Simulation summary

Formula  Symmetry  Case  Method  Remark  Result
clean Si0.25Ge0.75(001)-(2×1) surface  -  band of the bend of SiH bonded to two Ge and Si (2 modes per cell) at the reacting site after the step SiH3CH3(g) → SiH2CH3* + H* (at the two atoms of one dimer (bare Si and bare Si)), 2.5 nm² surface cell  rev-vdW-DF2  the product may have lower forms  intensity-weighted harmonic frequency ΣI_iω_i/ΣI_i 579 1/cm
Al0.25Ga0.75N coherently grown on (0001)-oriented GaN  -  Ga atom (bonded to 3 N at 1.94 Å; 2.0 Å from the defect's centre; 4.2 Å into the Al0.25Ga0.75N from the interface at the Ga face (0001) of GaN) at an N vacancy (charge +1; 3.5 Å into the Al0.25Ga0.75N from the interface at the Ga face (0001) of GaN) in a stack  HSE06 ΔSCF  atoms' shifts narrowly missed their lab check; one small model of the interface; the alloy is an ordered stand-in; includes this model's interface dipole  ΔEB(Ga 2p) with respect to the mean EB inside the GaN without the defect 0.67 eV
monoclinic ZrO2  No. 14  Ti_Zr, charge -1, spin 1/2, about C1 symmetry, nucleus: O with 2 Zr at 2.01 to 2.12 Å and 1 Ti at 2.05 Å, 2.05 Å from the atom with the most spin  HSE  -  integrated p spin density inside the atomic PAW sphere -0.001 electrons
gaseous TaCl3(OiPr)2  -  name: trichlorodiisopropoxotantalum  ωB97X-D3(BJ)  -  zero-point energy 5.498 eV
wurtzite AlN  -  Li_Al, charge +1, spin 3/2, about C3v symmetry, nucleus: Al with 4 N at 1.87 to 1.91 Å, 3.14 Å from the atom with the most spin, mean of 3 alike  DD-PBE0 on HSE06 geometries  -  ²⁷Al quadrupolar coupling constant -2.52 MHz; atomic spin population (Voronoi partitioning) -0.001 electrons
Y at the Cu(111)/α-quartz SiO2(0001) coincidence interface with O-terminated SiO2  -  area per solute 0.66 nm², supercell with 4:1 surface cells, rotation angle 0°, in-plane strains in SiO2 of 2.8% and 2.8%  GGA-PBEsol  not checked against measurements; an idealized interface, with no sites tried inside the SiO2; may depend strongly on the coverage  ΔE_seg for the most stable segregation site, bulk Cu substitutional reference (negative = attractive) -5.13 eV
Ge(100)-(2×1), with one H on each dimer atom  -  etch step (*Ge)2(*GeH)GeCl + Cl(g) → (*Ge)2GeCl2 + *GeH• (Cl• breaking the Ge-Ge dimer bond), 1.28 nm² cell  HSE06-D3(BJ)//r2SCAN+rVV10  not checked against measurements; without the halogen atom's spin-orbit coupling  reaction energy referenced to the separated reactants -1.87 eV
cubic W  No. 229  Ni_W–V_W complex, at the global minimum of its migration energy profile  GGA-PBEsol  this method missed its lab check  Ω_rel -9.6 Å^3
a-InGaZnO4 (6.9 OH/nm²)  -  band of the antisymmetric C-H stretch of CH3 bonded to C (6 modes per cell) at the reacting site after the step O-H* + Si(OEt)4 → O-Si(OEt)3* + EtOH, 1.2 nm² surface cell  GGA-PBEsol  not checked against measurements; one small patch, and a learned potential made the glass; the product may have lower forms  integrated IR absorption intensity per cell, polarised along the surface normal 27 km/mol
borophosphosilicate glass with three B and two P to 14 Si (modelled as Si28B6P4O75)  -  reaction Si-O + CH3OH → Si-OCH3 + H-O of one molecule with one Si-O bond, at one 1.6 Å bond picked as typical, with the attacked Si bonded to 4 O, and the leaving O to 2 Si at an angle of 138° to the bond  PBE0-D3(BJ) on r2SCAN+rVV10 geometries  the same calculation in r2SCAN+rVV10 missed its lab check on reaction energies; the glass is a bond-switching model  overall reaction energy from the free gas molecule and guest-free glass to the product (negative if downhill) 0.54 eV
I atom on the mixed Ni/Si-terminated NiSi(111) surface bearing 1.7 CH2CHCH2/nm²  -  supercell area of 1.16 nm²  r2SCAN+rVV10//rev-vdW-DF2  the same calculation in rev-vdW-DF2 missed its lab check on clean surfaces  ΔE_ads (negative for stable adsorption) -3.01 eV; change in adsorption energy relative to the clean surface (positive = weaker binding) -0.10 eV
AlH(CH3)2* → AlH(CH3)* + CH3* over NiAl(110) terminated by Al and Ni, PF3 precoverage 3.2 nm⁻²  -  supercell area of 0.94 nm²  harmonic transition-state theory on r2SCAN+rVV10//rev-vdW-DF2  the same calculation in rev-vdW-DF2 missed its lab check on clean surfaces' barriers  lg(k_fwd/s⁻¹) at 200 °C 9.3; lg(k_fwd/s⁻¹) at 300 °C 9.9; lg(k_fwd/s⁻¹) at 400 °C 10.4; log10 of the reverse rate constant in s⁻¹ at 300 °C, per site at unit coverages 7.4; log10(sr) at 300 °C, with sr the reactive sticking coefficient without blocking by the layer 0.0